Simulation summary

AM05 predicts that the baddeleyite-type HfO2 (010) surface (10.4 Å film) has a calculated band gap of 2.27 eV. When bulk HfO2 (monoclinic, P21/c) is measured, the band gap is 6.0 eV (approximate). SCAN gives a Zn-for-Al substitution (Zn_Al) in orthorhombic MgInAlO4 (Imma, No. 74) (1 in 4) a net spin moment of the cell of 1 μB and a largest spin moment on one atom of 0.128 μB. DFT (PBE) gives the WC-type NbN (11-20) surface (P-6m2, No. 187) (5.9 Å film) a surface energy of 2.83 J/m². DFT (PBE) predicts that the monoclinic SnSi2CGe2 (010) surface (Cm, No. 8) (3.7 Å film) has an ionization potential of 4.80 eV. rev-vdW-DF2 gives an As-for-S substitution (As_S) in hexagonal ordered W0.5Mo0.5STe (P-6m2, No. 187) (1 in 8) a substitution energy of 1.33 eV. DFT (PBE) gives the (110) surface of ZrTiN2 (P4/mmm) (4.4 Å film) a density of states within about 0.2 eV of the Fermi level of 0.538 states/eV per atom. DFT (PBEsol) gives an In-for-Zn substitution (In_Zn) in trigonal ordered Mg0.5Zn0.5Te (P3m1, No. 156) (under -0.8% of biaxial strain in the (0001) plane, 11.1% In) a lattice constant a of 4.365 Å, a lattice constant c of 7.414 Å, a mean distance from the doped site to its 4 nearest neighbours of 2.896 Å and a change in volume per atom of 0.984 %. DFT (PBEsol) predicts that the (100) surface of YAlO3 (Pnma) (5.3 Å film) has a surface energy of 1.52 J/m². PW91 gives the (001) surface of B20 MnSi (P213) (6.8 Å film) a work function of 4.33 eV. DFT-LDA predicts that a sheet of 1T-PtSe2 (P-3m1) (5 layers) has a work function of 5.00 eV. DFT (PBEsol) predicts that a Ga-for-Si substitution (Ga_Si) in monoclinic ordered Sn0.5Si0.5SSe (C2, No. 5) (under +3% of biaxial strain in the (001) plane ({110} on the underlying tetragonal axes), 1 in 5) (remark: doubtful: the moment doesn't fit the electron count, so bands are partly filled on this k-mesh) has a net spin moment of the cell of 0.722 μB and a largest spin moment on one atom of 0.102 μB. DFT (PBE) predicts that a neutral Zn vacancy in B2 AuZn (Pm-3m) (32-atom cell) has a density of states within about 0.4 eV of the Fermi level of 0.256 states/eV per atom.